DFT results

1. amorphous In2O3, In atom (bonded to 6 O; 3.84 Å from the defect) at interstitial H (charge -1; as a hydroxyl; nearest metals In at 2.6 Å, In at 2.7 Å, In at 2.8 Å, In at 3.5 Å and In at 3.6 Å): r2SCAN (remark: not checked against measurements; a learned potential made the glass; the structure isn't a minimum in HSE06; it may ionize in a larger cell; metals trap two of the electrons, and in HSE06 such forms are almost never as stable as charge +1; includes a lasting rearrangement of the glass; without the cell's charged background, about 0.2 eV higher per unit of positive charge; with the core hole its sign may differ) initial-state In 1s binding-energy shift (relative to its element's mean in the defect-free film) -0.49 eV, initial-state In 1s binding-energy shift (relative to the same atom without the defect) 0.07 eV
2. reaction MoH2Cp2* → MoH2(Cp)* + (Cp)* on Mo(110): harmonic transition-state theory on RPBE//rev-vdW-DF2 (remark: it probably has a faster way to split) log10 of the backward rate constant in s⁻¹ (300 °C, per site at unit coverages) 5.6, log10 of the reaction probability per collision from the gas (300 °C) 0.0
3. tungstenite (WS2) in #194, interstitial H atom, total magnetic moment 1 μB for q = 0 and 0 μB for q = -1: HISS (remark: this method missed its lab check) transition level above valence band (0/-1) 1.30 eV, transition level below conduction band (0/-1) 0.35 eV
4. CHCHCCC adsorbate on Al/Cu-terminated η2-CuAl(001) slab (axes b < c < a): RPBE//rev-vdW-DF2 (remark: the same calculation in rev-vdW-DF2 missed its lab check) formation energy (against CH4(g) and H2(g)) 8.88 eV
5. anatase TiO2 in I41/amd, Zn on Ti's site, net spin 1 μB at charge -1 and 0 μB at charge -2: DD-r2SCAN (remark: one charge is never the lowest (negative U); from an extrapolated curve; such barriers missed their lab check, and real ones can be far lower) Marcus capture barrier (electron capture at charge -1) 0.29 eV
6. clean, distorted cubic TaN(100) surface, Cl atom (bonded to Si, and to Ta of the surface; one of 2 alike) of intact adsorbed SiH2Cl2, surface coverage 0.65 nm⁻²: PBEsol ΔSCF on r2SCAN+rVV10 geometries (remark: not checked against measurements; the thin slab distorts; the surface is metastable, as it has a lower form; the slab is probably too thin, so it may be 0.4 eV off; at best metastable, as a reacted form is lower) core-level Cl 2p3/2 binding-energy shift (relative to Cl bonded to Si in gaseous SiH2Cl2, after adding the adsorbate-free surface's work function) -3.21 eV
7. initially bare W(110), after adsorbing 3.5 Br per nm², 0.85 nm² cell: r2SCAN+rVV10 (remark: from a provisional projection) mean Br-W ICOHP (added Br bonded to 3 W) -2.03 eV, mean Br-W bond order ICOBI (added Br bonded to 3 W) 0.32
8. CHCHNH2* → CHCHNH* + H* on the Ni/Si-terminated NiSi(010) surface (lattice parameters b < a < c): harmonic transition-state theory on RPBE//rev-vdW-DF2 log10 of the forward rate constant in s⁻¹ (200 °C) 9.6, log10 of the forward rate constant in s⁻¹ (300 °C) 10.4, log10 of the forward rate constant in s⁻¹ (400 °C) 10.9, log10 of the backward rate constant in s⁻¹ (300 °C, per site at unit coverages) 3.9
9. α-cristobalite SiO2(101) with 4.9 single silanols per nm², reaction O-AlMe(OiPr)* + OH → O-Al(OH)(OiPr)* + Me (ligand's substitution by a radical; following O-H* + AlMe2(OiPr) → O-AlMe(OiPr)* + CH4; the grafted Al is bonded to one O and one OH of the surface), 1.63 nm² cell: r2SCAN+rVV10 (remark: the saddle may be that of another motion) Bader charge of the reacting Al atom at the transition state 2.56 e, Bader charge of the reacting C atom at the transition state -0.22 e, Bader charge of the reacting O atom at the transition state -1.38 e
10. Ge, Ru on a lattice site, at the measured lattice, charge -1, spin 1/2, about C3v symmetry, nucleus: Ge with 1 Ru at 2.37 Å and 3 Ge at 2.45 Å, 2.37 Å from the atom with the most spin: r2SCAN on HSE06 geometries (remark: sensitive to the k-mesh) net spin on the atom (in its Voronoi cell) 0.084 electrons
11. bixbyite Y2O3, Fe on the Y site, Y site, CN = 6 (O), d_avg = 2.28 Å, M = 3 μB (q = +2), 4 μB (q = +1): DD-r2SCAN (remark: such values missed their lab check) vertical emission energy if radiative (electron capture at charge +2) 4.62 eV
12. a-In–Ga–Zn–O with cation ratio In:Ga:Zn = 3:1:1, Zn atom (bonded to 4 O; to 5 O without the defect; 2.07 Å from the defect) at an O vacancy with one H 3.9 Å away (charge +1; as H on metal; the missing O was bonded to 1 In and 3 Zn; the metals nearest to the vacant site are Zn at 2.0 Å, Zn at 2.1 Å, Zn at 2.4 Å, In at 2.5 Å and In at 3.0 Å): HSE06 on r2SCAN geometries (remark: such values missed their lab check; a learned potential made the glass) quadrupole coupling C_Q of ⁶⁷Zn -19.4 MHz